First-principles data

With HISS, we obtain for Al₃CoPt₂ in P4/mmm, no. 123 (-0.75% uniaxial strain along [110]) a calculated band gap of 0.00 eV.
Calculations on Ag₂Ti in Cmmm, no. 65 with PBEsol (remark: doubtful) yield a largest spin moment on one atom of 1.147 μB.
Calculations on GaAu₂TiLa in I-4m2, no. 119 with HSE06 yield a density of states within about 0.2 eV of the Fermi level of 0.556 states/eV per atom, a shear modulus (Hill average) of 27.46 GPa, a Young's modulus (Hill average) of 75.60 GPa, an elastic constant C11 of 120.3 GPa, an elastic constant C12 of 91.12 GPa and an elastic constant C13 of 91.96 GPa.
With HSE06, we obtain for In₂ZnTi in P4/mmm, no. 123 a density of states within about 0.2 eV of the Fermi level of 0.270 states/eV per atom and a mean Fermi velocity of 7.180 10⁵ m/s.
Calculations on Hf₃S₃Se₂Te in P3m1, no. 156 (+2.25% biaxial strain in the (0001) plane) with rev-vdW-DF2 yield a density of states within about 0.2 eV of the Fermi level of 0.180 states/eV per atom, an energy relative to the unstrained cell of 10.07 meV/atom and a mean in-plane stress, positive in tension of 2.951 GPa.
Calculations on CaPbCdO2I2 in Cm with MS-B86bl (remark: doubtful) yield an electron effective mass of 0.71 electron masses.
Calculations on Cs2Pb2Br3Cl3 in Cm with PBEsol yield a longitudinal speed of sound in a polycrystal of 2.353 km/s, a transverse speed of sound in a polycrystal of 1.194 km/s and an elastic Debye temperature of 121.6 K.
Calculations on NiMg in R-3m, no. 166 with vdW-DF-C09 yield a density of states within about 0.2 eV of the Fermi level of 0.754 states/eV per atom.
Calculations on AlIn₄As₄Sb in R3m, no. 160 with PET-MAD-S 1.6+D3(BJ) (machine-learned potential) yield a bulk modulus of 56 GPa.
Calculations on TiSiO4 in I-4m2 with r²SCANh+SOC yield a calculated band gap of 3.30 eV.
With PET-OMAD-S (machine-learned potential), we obtain for Bi₂AlIn in P-4m2, no. 115 a volume of 34.9 Å³ per atom.
Calculations on Sr2AgAs in Fm-3m with PET-MAD-S 1.6 (machine-learned potential) yield a shear modulus (Hill average) of 22.01 GPa, a Young's modulus (Hill average) of 55.33 GPa, an elastic constant C11 of 84.29 GPa, an elastic constant C12 of 14.80 GPa, an elastic constant C44 of 16.07 GPa and a Poisson's ratio (Hill average) of 0.257.
Calculations on Pb₄F₄I₃Br in I4mm, no. 107 with r²SCAN+rVV10 yield an electron effective mass of 0.39 electron masses.
Calculations on Al₂Ru in I4/mmm, no. 139 with MACE-MPA-0 (machine-learned potential) yield a volume of 13.8 Å³ per atom.
Calculations on Sn₂AgCo in P-3m1, no. 164 with PBEsol yield an elastic Debye temperature of 262.4 K.
With HSE06, we obtain for BaAl2Te4 in I422 a calculated smallest direct gap of 2.478 eV.
Calculations on ZrHfS₃Te in P3m1, no. 156 (+1.5% biaxial strain in the (0001) plane) with HSE06+D3(BJ) yield a calculated band gap of 0.00 eV.
With PBEsol, we obtain for EuAgTeF in P4/nmm a shear modulus (Hill average) of 23.73 GPa, a Young's modulus (Hill average) of 62.45 GPa, an elastic constant C11 of 94.91 GPa, an elastic constant C12 of 39.48 GPa, an elastic constant C13 of 45.40 GPa and an elastic constant C33 of 64.77 GPa.
Calculations on Zr₂As in I4/mmm, no. 139 with HSE06 yield a volume of 19.5 Å³ per atom.
Calculations on Sb₃AlNAs₃ in Cm, no. 8 (+1.5% biaxial strain in the (001) plane) with r2SCAN (remark: doubtful: it relaxed to a cell whose proportions differ from the given one's by over 8%; without LO-TO splitting) yield a highest zone-center phonon of 690 cm⁻¹.
With PET-OMat-S (machine-learned potential), we obtain for Cs₂SeCl₄Br₂ in I4/mmm, no. 139 (-1.5% biaxial strain in the (001) plane) a volume of 34.8 Å³ per atom.
With HSE12s, we obtain for AgPt₂Mo in P4/mmm, no. 123 a density of states within about 0.2 eV of the Fermi level of 0.414 states/eV per atom, a mean Fermi velocity of 6.441 10⁵ m/s, a shear modulus (Hill average) of 90.30 GPa, a Young's modulus (Hill average) of 235.5 GPa, an elastic constant C11 of 375.7 GPa and an elastic constant C12 of 95.73 GPa.
Calculations on Ga₂Ni₃Mn in P-3m1, no. 164 (-0.75% biaxial strain in the (0001) plane) with PBEsol yield a density of states within about 0.2 eV of the Fermi level of 0.585 states/eV per atom, a spin polarisation near the Fermi level of -25.54 %, a largest spin moment on one atom of 3.238 μB, an energy relative to the unstrained cell of 1.584 meV/atom and a mean in-plane stress, positive in tension of -2.929 GPa.
Calculations on wurtzite gallium antimonide in P6₃mc, no. 186 with r2SCAN yield a lowest optical phonon at the zone centre (negative if imaginary) of 42.35 cm⁻¹, a mean lattice thermal conductivity at 300 K of 30.07 W/(m K), a lattice thermal conductivity across the c axis at 300 K of 31.33 W/(m K) and a mean lattice thermal conductivity at 300 K with a single isotope of each element of 30.71 W/(m K). Experimentally, GaSb (cubic, F-43m) has a thermal conductivity of 0.35 W/(cm K) (298 K). Experimentally, GaSb (zincblende, F-43m) has a thermal conductivity of 33 W/(m K) (298 K).